zinc-blende GaP was studied in HSE06@PBE, where its theoretical direct gap Eg,dir equals 2.437 eV. Experimentally, it has a smallest direct gap of 2.88 eV (0 K, optical absorption). Within SevenNet-l3i5+D3(BJ) (machine-learned potential), the indium gallium sulfide InGaS3 (R3c) is found to have a K0 of 70 GPa. Within GW (G₀W₀@PBE), ordered As2Se0.5S2.5 (Cm) is found to have a theoretical band gap of 1.2 eV. Within PET-MAD-S 1.6 (machine-learned potential), a neutral Li interstitial defect in CSi9 (I-4m2) (50-atom cell, C-rich) is found to have a formation enthalpy of -0.2 eV.